Task: estimate the r2SCAN result for substitutional B on the C site next to substitutional P on the C site in 4H-carborundum (4H phase, 0 charge state, occupying two C sites, one coordinated by 4 Si at 1.89 Å and the other by 4 Si at 1.88–1.90 Å) (remark: such values missed their lab check).
Answer: initial-state C 1s binding-energy shift from the perfect crystal (one atom 3.5 Å from the defect's centre) -0.14 eV, initial-state C 1s binding-energy shift from the perfect crystal (mean over 4 atoms 4.1 Å from the defect's centre, the lower in value of 2 sorts there) -0.18 eV, initial-state C 1s binding-energy shift from the perfect crystal (one atom 4.1 Å from the defect's centre, the higher in value of 2 sorts there) 0.18 eV and initial-state C 1s binding-energy shift from the perfect crystal (one atom 4.7 Å from the defect's centre) -0.23 eV